r2SCAN on r2SCAN+rVV10 geometries gives a surface Si atom (bonded to 3 Co and 2 Si, and to C of the adsorbate; level with the adsorbate-free surface's top heavy atom) beside intact adsorbed CF2 on adsorbate-free (111) surface of CoSi2 with Si/Co/Si as its top three atomic layers (adsorption density 0.91 nm⁻²) (remark: at best metastable, as a reacted form is lower) a net Bader charge of the silicon atom in the ground state of 0.98 e and a Bader charge on core-ionised Si, counting the hole's positive charge of 0.01 e.
CCSD(T)//ωB97X-D3(BJ) gives the loss of Cl⁻ from LaCl2(SH) on gas-phase electron attachment to leave neutral LaCl(SH) (remark: not checked against measurements) a thermodynamic threshold energy at 0 K of 1.78 eV.
PBE0-D3(BJ)//ωB97X-D3(BJ) predicts that the gas-phase ion-pair formation e⁻ + AsO(OH) → AsO⁺ + OH⁻ + e⁻ (remark: not checked against measurements) has a thermodynamic threshold energy at 0 K of 10.78 eV.
rev-vdW-DF2 predicts that BH2(ads) on Rh(111) with an initial acetylacetonate coverage of 1.3 per nm² (1.57 nm² cell, acac: acetylacetonate) (remark: a bond is so stretched that an adsorbate may be little more than its pieces) has a smallest bond length between B of the adsorbate and Rh of the surface of 2.09 Å, a smallest bond length between H of the adsorbate and Rh of the surface of 1.63 Å and a B–H bond length in the adsorbate of 1.21 Å.
HSE06 on r2SCAN geometries predicts that an O atom (bonded to 2 In and 1 Ga; 3.76 Å from the defect) at an O vacancy (charge 0; the missing O was bonded to 1 In, 1 Ga and 1 Zn; nearest metals Ga at 1.5 Å, In at 1.7 Å, Zn at 2.3 Å, In at 3.2 Å and Zn at 3.4 Å) in amorphous mixed oxide of indium, gallium and zinc in the atomic proportions 4:2:3 (remark: such values missed their lab check; a learned potential made the glass) has an oxygen-17 quadrupolar coupling C_Q of 4.48 MHz.
B2GP-PLYP-D3(BJ)//ωB97X-D3(BJ) predicts that gaseous ZrS (name: zirconium monosulfide) (remark: not checked against measurements; a ground state's spin is unsure; not a one-electron transition, so may not be a spectrum's first strong band) has a vertical ionization potential of 6.82 eV.
rev-vdW-DF2 predicts that the reaction Ni(CH3N(CH3)CH2C(CH3)O)(dmap)* → Ni(dmap)* + CH3N(CH3)CH2C(CH3)O* on Ni/Si-terminated NiSi(111) (dmap: 1-dimethylamino-2-propoxide) (remark: this method missed its lab check; the saddle has no imaginary mode on a rigid slab; the surface itself rearranges; further bonds break past the saddle) has an energy barrier for the surface reaction from the adsorbed initial state of 0.38 eV.
ωB97M-V//ωB97X-D3(BJ) gives gaseous WCl4⁺ (cation of: tungsten tetrachloride) a lowest-energy spin multiplicity of 2.
ωB97M-V/SMD//B3LYP-D4 with no outer waters gives the aqueous conversion of [InCl2(H2O)4]⁺ (octahedral, singlet) to [InCl2(H2O)5]⁺ (pentagonal bipyramidal, singlet) (stoichiometry completed with H₂O(l)) (remark: not checked against measurements) a standard Gibbs free energy change at 25 °C of 20.7 kJ/mol.
optB88-vdW//rev-vdW-DF2 gives Nb2P5 in Pnma (remark: not checked against measurements) a ΔHf(298 K) from Nb(s) and P(s, black), harmonic approximation of -0.587 eV per atom.
r2SCAN+rVV10 predicts that the reaction GeH3C4H9(g) → GeH2C4H9* + H* (dissociative adsorption) at the two atoms of one dimer (bare Si and bare Si) on adsorbate-free Si(001)-(2×1) (cell cross-section 2.36 nm² parallel to the surface) has a R(Ge-Si) in the transition-state geometry, new bond of 3.03 Å, a R(H-Si) in the transition-state geometry, new bond of 1.59 Å, a d(Ge–H) at the TS (bond cleaved) of 1.82 Å and a lower bound on the imaginary vibrational wavenumber of the transition state of 106 cm^-1.
DFT (r2SCAN) predicts that an O atom (bonded to 1 In, 1 Ga and 2 Zn; to 1 Ga and 2 Zn without the defect; 3.34 Å from the defect) at interstitial H (charge -1; as a hydroxyl; nearest metals Zn at 2.2 Å, In at 2.5 Å, In at 2.6 Å, Ga at 2.7 Å and Zn at 2.7 Å) in amorphous mixed oxide of indium, gallium and zinc in the atomic proportions 2:2:1 (remark: not checked against measurements; a learned potential made the glass; metals trap two of the electrons, and in HSE06 such forms are almost never as stable as charge +1; includes a lasting rearrangement of the glass; without the cell's charged background, about 0.2 eV higher per unit of positive charge; with the core hole its sign may differ) has an O 1s binding energy shift in the initial-state approximation, relative to the O mean in the pristine film of 0.18 eV and an initial-state O 1s core-level binding energy shift relative to the same atom in the defect-free structure of 0.26 eV.
r2SCAN+rVV10 gives polar orthorhombic ZrO2 (space group 29) with cation-site Y at 6.25% and compensating O vacancies on 1.56% of the O sublattice (single-domain (111) epitaxial film at -3% in-plane biaxial strain, single Zr30Y2O63 SQS, 1 ∥ long axis, 3 ∥ polarization defined relative to the fluorite phase) (remark: not checked against measurements) a C11 of 405 GPa, a C22 of 390 GPa, a C33 of 373 GPa, a C23 of 131 GPa, a C13 of 154 GPa and a C12 of 189 GPa.
HSE06 on r2SCAN+rVV10 geometries gives Pca2₁ ZrO2 with 6.25% Ti on the cation sites (film orientation (111), biaxial strain -1%, one Zr30Ti2O64 SQS, switching path: uniform, via tetragonal) (remark: not checked against measurements) an energy barrier for polarization reversal of 29.0 meV per formula unit.
DFT (r2SCAN) gives a Ga atom (bonded to 4 O at 1.82 to 1.93 Å) in amorphous In-Ga-Zn oxide (In:Ga:Zn = 4:1:1) (defect-free, quenched sample 3) (remark: such values missed their lab check; a learned potential made the glass) a ⁷¹Ga quadrupolar coupling constant C_Q of 20.6 MHz and an asymmetry ηQ of the quadrupole coupling tensor of 0.21.
a mean-field microkinetic model on r2SCAN+rVV10//rev-vdW-DF2 (worse than guessing on published processes) gives thermal ALD of IrSi on Si-terminated IrSi(011) (b < a < c setting) using Ir(CH2CHCH2)3 followed by Si3H8 (doses: 10 Pa for 2 s then 100 Pa for 10 s, with 5 s purges) (remark: this model missed its lab check; growth from the precursor alone may be false; the model has no sink for the precursor's carbon, so any that stays limits growth; no growth of IrSi, with solid SiC favoured; that may be false, as this functional puts deposition too far uphill; not yet steady) a net GPC (Ir, 100 °C) of 0.00 atoms/nm² and a net GPC (Si, 100 °C) of 0.00 atoms/nm².
ωB97M-V/SMD//B3LYP-D4 predicts that breaking of the Si–O bond in the SiO2 model compound Si(OSiH3)2(OH)-OSiH3 by HF combined with ethanoic acid under aqueous conditions (3 additional explicit water molecules, 1 M preassociated etchant, associative pathway) (remark: this method missed its lab check) has a maximum Gibbs energy rise from the reactants or any minimum to a later transition state at 25 °C of 50.1 kJ/mol and a log10 of the per-bond transition state theory rate in s⁻¹ at 25 °C with 1 M preformed etchant complex of 4.0.
DFT (r2SCAN) predicts that O vacancy close to the Si(001)/HfSiO4 interface (interface 2 between the lower (001) face of Si and amorphous HfSiO4, 5.7 Å into the HfSiO4, 2 Si nearest neighbours) (remark: one site in one model; not converged with the cell's size; a lower structure may be missing; the same calculation in HSE06 missed its lab check) has an effective correlation energy U (negative for negative-U behavior), charge state +1 of -1.31 eV.
r2SCAN ΔSCF gives an O atom (neighbours Ga at 1.83 Å (which has 4 O), Ga at 1.85 Å (4 O), Zn at 1.97 Å (4 O)) in amorphous InGaZnO4 generated with a cooling rate of 3 K/ps (quenched sample no. 3, free of defects) (remark: not checked against measurements; a learned potential made the glass) an oxygen 1s core-level binding energy minus its mean value in the film without defects of 0.59 eV.
DFT (r2SCAN) predicts that the Br–vacancy complex in hexagonal Ru in #194 (exposed to HBr and H2 at 1 bar each, equilibrium vacancy population, compound formation suppressed) (remark: not checked against measurements) has a log₁₀ ceq (dissolved Br atoms per host atom, T = 100 °C) of -66.7, a log₁₀ ceq (dissolved Br atoms per host atom, T = 400 °C) of -38.8 and a log₁₀ ceq (dissolved Br atoms per host atom, T = 800 °C) of -25.8.
HSE06 on r2SCAN geometries gives a Ga atom (bonded to 4 O at 1.81 to 1.84 Å) in amorphous mixed oxide of indium, gallium and zinc in the atomic proportions 1:1:4 (quenched sample no. 2, free of defects) (remark: such values missed their lab check; a learned potential made the glass) a ⁷¹Ga quadrupolar coupling constant C_Q of -11.9 MHz.
RPBE//rev-vdW-DF2 predicts that adsorbed Si(CH3)(CHCH2) on Cu(111) (remark: the same calculation in rev-vdW-DF2 missed its lab check) has a formation energy w.r.t. CH4(g) + SiH4(g) + H2(g) of 3.45 eV.
HSE06-D3//r2SCAN+rVV10 gives Cl2 adsorbed on amorphous SiO2 functionalized with Si-CH3 groups at 4.1 per nm² (molecular adsorption, coverage 0.69 nm⁻²) (remark: not checked against measurements; one small patch, and a learned potential made the glass; at best metastable, as a reacted form is lower in r2SCAN+rVV10) an adsorption energy E_ads (negative = exothermic) of -0.40 eV.
DFT (PBEsol) gives the band of the wag of NH2 bonded to Al and Hf (mixed with the twist of NH2 bonded to Al and Hf; one mode per cell) at the reacting site after the step N-H* + Hf(NMe2)4 → N-Hf(NMe2)3* + HNMe2 on AlN(10-10), with one NH2 on each top Al and one H on each top N (0.9 nm² cell) (remark: the product may have lower forms) a harmonic frequency of 801 cm^-1.